{"formula": "SnZn4S3Se2", "sg": "Imm2, orthorhombic", "xc": "WC", "hole effective mass mh* harmonically averaged over directions [mₑ]": 1.260}
{"formula": "HgI", "sg": "I4/mmm", "xc": "rev-vdW-DF2", "hole effective mass mh* harmonically averaged over directions [mₑ]": 0.548}
{"formula": "MgVPO6", "sg": "Cm, monoclinic", "xc": "GGA-PBEsol", "remark": "doubtful", "hole effective mass mh* harmonically averaged over directions [mₑ]": 5.683}
{"formula": "RbKCdO2", "sg": "I4mm, tetragonal", "case": "-3% (001) biaxial strain", "xc": "LDA", "hole effective mass mh* harmonically averaged over directions [mₑ]": 1.958}
{"formula": "CuAlTe2", "sg": "P42/m, tetragonal", "xc": "SCAN", "hole effective mass mh* harmonically averaged over directions [mₑ]": 0.766}
{"formula": "Cd2Be3Se5", "sg": "I-4m2, tetragonal", "xc": "GGA-PBEsol", "hole effective mass mh* harmonically averaged over directions [mₑ]": 0.316}
{"formula": "Bi3O4At", "sg": "P4/mmm, tetragonal", "xc": "GGA-PBEsol", "hole effective mass mh* harmonically averaged over directions [mₑ]": 0.515, "median optical excitation energy [eV]": 4.646}
{"formula": "Mg2SiO4", "sg": "C2/m, monoclinic", "xc": "LDA", "hole effective mass mh* harmonically averaged over directions [mₑ]": 3.362}
{"formula": "C8H6Se2", "sg": "P21/c, monoclinic", "case": "same cell size and shape as C8H6S2", "xc": "r²SCAN+D4", "hole effective mass mh* harmonically averaged over directions [mₑ]": 2.637}
{"formula": "CCl4", "sg": "Cmc21", "xc": "rev-vdW-DF2", "remark": "doubtful", "hole effective mass mh* harmonically averaged over directions [mₑ]": 2.269}
{"formula": "NaSrGeNbO6", "sg": "F-43m", "xc": "mBJ", "remark": "doubtful", "hole effective mass mh* harmonically averaged over directions [mₑ]": 1.579}
{"formula": "C8O4S2", "sg": "Pnnm, orthorhombic", "xc": "GGA-PBEsol", "hole effective mass mh* harmonically averaged over directions [mₑ]": 1.359}
{"formula": "PdSnSe3", "sg": "C2/m, monoclinic", "xc": "r²SCAN", "hole effective mass mh* harmonically averaged over directions [mₑ]": 1.070}
{"formula": "MgCdTe2", "sg": "Amm2, orthorhombic", "xc": "r²SCAN+D3(BJ)", "hole effective mass mh* harmonically averaged over directions [mₑ]": 0.556}
{"formula": "CaWS4", "sg": "P2/c, monoclinic", "xc": "WC", "hole effective mass mh* harmonically averaged over directions [mₑ]": 0.596}
{"formula": "SnGeO4", "sg": "Cmmm, orthorhombic", "xc": "vdW-DF-C09", "hole effective mass mh* harmonically averaged over directions [mₑ]": 1.348}
{"formula": "CSe2", "sg": "R-3m, rhombohedral", "xc": "r²SCAN+D3(BJ)", "hole effective mass mh* harmonically averaged over directions [mₑ]": 0.762, "C11 [GPa]": 9.93, "C12 [GPa]": 6.28, "C13 [GPa]": 0.14, "C33 [GPa]": 26.33}
{"formula": "rhombohedral Bi2Te3", "experiment": "hole mass = 0.21 m_e (300 K)", "xc": "rVV10", "remark": "doubtful: the gap is so narrow that the bands may be inverted", "hole effective mass mh* harmonically averaged over directions [mₑ]": 0.088}
{"formula": "Si2H8N2", "sg": "P21/c, monoclinic", "xc": "MS-PBEl", "remark": "doubtful", "hole effective mass mh* harmonically averaged over directions [mₑ]": 4.157}
{"formula": "MgHg3S2Se2", "sg": "Fmm2, orthorhombic", "xc": "r²SCAN", "hole effective mass mh* harmonically averaged over directions [mₑ]": 0.181}
{"formula": "C12H12N2Te2", "sg": "P-1, triclinic", "xc": "rVV10", "hole effective mass mh* harmonically averaged over directions [mₑ]": 1.103}
{"formula": "K2ZnS2", "sg": "Ibam", "xc": "GGA-PBEsol", "hole effective mass mh* harmonically averaged over directions [mₑ]": 1.307}
{"formula": "Hg2Cd4S3Se3", "sg": "P3m1, trigonal", "xc": "r²SCAN", "hole effective mass mh* harmonically averaged over directions [mₑ]": 0.164}
{"formula": "Cd4Se2STe", "sg": "I-42m, tetragonal", "xc": "GGA-PBEsol", "hole effective mass mh* harmonically averaged over directions [mₑ]": 0.174}
{"formula": "CsRbPdC2", "sg": "P3m1, trigonal", "xc": "MS0", "remark": "doubtful", "hole effective mass mh* harmonically averaged over directions [mₑ]": 0.603}
{"formula": "Cu2AuInTiSe4", "sg": "P-42m, tetragonal", "xc": "AK13", "remark": "doubtful", "hole effective mass mh* harmonically averaged over directions [mₑ]": 0.847}
{"formula": "Zn2SnHfO6", "sg": "R3, rhombohedral", "xc": "r²SCAN", "remark": "doubtful", "hole effective mass mh* harmonically averaged over directions [mₑ]": 3.793}
{"formula": "Th2NAsO", "sg": "Cm, monoclinic", "xc": "r²SCAN", "hole effective mass mh* harmonically averaged over directions [mₑ]": 0.809, "ΔE vs. P3m1 order [meV atom⁻¹]": 0.909}
{"formula": "Hf3ZrO8", "sg": "I-42m, tetragonal", "case": "+2% biaxial strain in (001), no Poisson relaxation", "xc": "r²SCAN", "remark": "doubtful", "hole effective mass mh* harmonically averaged over directions [mₑ]": 1.476}
{"formula": "Sr2CdH6", "sg": "P-3m1, trigonal", "xc": "mBEEF", "hole effective mass mh* harmonically averaged over directions [mₑ]": 0.468}
{"formula": "O1-NiO2", "sg": "P-3m1", "xc": "rVV10", "remark": "doubtful: it relaxed to a cell whose proportions differ from the given one's by over 8%", "hole effective mass mh* harmonically averaged over directions [mₑ]": 3.305}
{"formula": "CdAl4Sb4Se", "sg": "R3m", "case": "+2.4% uniaxial strain along [11-20], other dimensions held", "xc": "TASK", "hole effective mass mh* harmonically averaged over directions [mₑ]": 0.272}